compound & system & theory & remark & result \\
\hline
vitreous GeSe$_2$ & reaction Ge-Se + H2 → Ge-H + H-Se of one molecule with one Ge-Se bond, at one 2.4 Å Ge–Se bond picked for a low product, with the attacked Ge bonded to 4 Se, and the leaving Se to 2 Ge at 79° to the bond, before the molecule arrives & r²SCAN+rVV10 & a learned potential made the glass & Bader charge on Ge at the site of attack 0.99 e; Bader charge on the leaving Se atom -0.50 e \\
vitreous GeSe & reaction Ge-Se + HCl → Ge-Cl + H-Se of one molecule with one Ge-Se bond, at one 2.43 Å bond picked as typical, with the attacked Ge bonded to 2 Se and 1 Ge, and the leaving Se to 2 Ge at an angle of 104° to the bond, at the transition state & r²SCAN+rVV10 & a learned potential made the glass; the attacked bond doesn't fully break & Bader charge on Ge at the site of attack 0.60 e; Bader charge on the leaving Se atom -0.56 e; QTAIM charge of the molecule's Cl atom -0.59 e; partial charge (Bader) on the transferred H 0.22 e \\